Computed values

At the DFT-r2SCAN level, alpha-calcium shows a room-temperature resistivity of 5.9 uOhm cm. In experiments on it, the resistivity is 3.45 μΩ cm (given as electrical conductivity).
At the DFT-PBEsol level, HfTi2N3 in P-3m1, No. 164 shows a room-temperature resistivity of 18.3 uOhm cm.
At the DFT-PBEsol level, hcp elemental silver in P63/mmc, No. 194 (under uniaxial strain of +2% in the [1-100] direction) shows a room-temperature resistivity of 2.0 uOhm cm. Experiment gives unstrained Ag (cubic, Fm-3m) a resistivity of 1.59 μΩ cm (293 K).
According to DFT-r2SCAN, HfTaSi in Ima2 has a room-temperature resistivity of 28.2 uOhm cm.